First-principles data

At the DFT (PBEsol) level, NbRh2Zn [P4/mmm] (on the lattice of MoRh2Zn) shows a density of states within about 0.2 eV of the Fermi energy of 0.699 states/eV per atom, an average band velocity magnitude at EF of 5.609 10⁵ m/s, a ħω_p (directional average) of 7.180 eV, an intraband plasma frequency ωp (E ∥ ab) of 7.178 eV, a Drude plasma frequency for light polarized along c of 7.185 eV and a direction-averaged ρλ of 6.206 10⁻¹⁶ Ω m².
According to HSE06+D3(BJ), Al2B [P-3m1] (on the lattice of Al2C) has a calculated Eg of 0.0 eV.
At the DFT-LDA level, CsNbCl6 (cesium hexachloroniobate(V)) [R-3, rhombohedral] (remark: doubtful) shows a directional harmonic mean hole mass ⟨1/mh*⟩⁻¹ of 1.653 m_0.
According to optB88-vdW, Mo2 Pt1 W1 [Ama2, orthorhombic] (remark: doubtful: it includes the strain energy of another functional's geometry) has an enthalpy of formation of -0.1 eV per atom.
According to PET-OMAD-S (machine-learned potential), In1 O2 Rb1 [R-3m, rhombohedral] has a lowest zone-center optical phonon frequency (negative if imaginary) of 78.53 cm-1, a directionally averaged lattice thermal conductivity κL at 300 K of 6.973 W/m·K, a κL perpendicular to c at 300 K of 8.089 W/m·K, a κph ∥ c at 300 K of 4.742 W/m·K and an average κL at 300 K (isotopically pure) of 7.022 W/m·K.
At the DFT-LDA level, Cu3 Nb1 S2 Te2 [Cmm2, orthorhombic] (remark: doubtful: it includes the strain energy of another functional's geometry) shows an enthalpy of formation of -0.4 eV per atom.
At the PET-OMAD-S (machine-learned potential) level, Cd2 Pb1 Se3 Sr1 Te1 [Pm, monoclinic] shows a bulk modulus B of 40 GPa.
At the PBEsol+SOC level, Cu1 Mo1 Nb1 Ti1 [F-43m, cubic] shows a density of states within about 0.2 eV of the Fermi energy of 1.005 states/eV per atom.
According to r2SCAN meta-GGA, AgHg2AlO4 [I-42m] has an enthalpy of formation of -1.1 eV per atom.
At the DFT-LDA level, Al4 As3 Ga1 N2 [R3m, rhombohedral] (+1.5% biaxial strain in the (0001) plane, other dimensions held) shows a density of states within about 0.2 eV of the Fermi energy of 0.055 states/eV per atom, a strain energy of 5.005 meV atom⁻¹ and an average in-plane stress (tensile positive) of 3.046 GPa.
According to r2SCAN meta-GGA, GdTaO4 (gadolinium tantalate) [P2/c, monoclinic] (+1.5% shear strain between [010] and [100]) has a lowest zone-center optical phonon frequency (negative if imaginary) of 106.3 cm-1.
According to r2SCAN meta-GGA, half-Heusler ZrCoAs (+1.2% biaxial strain in the (001) plane) has a calculated lowest direct bandgap of 2.100 eV.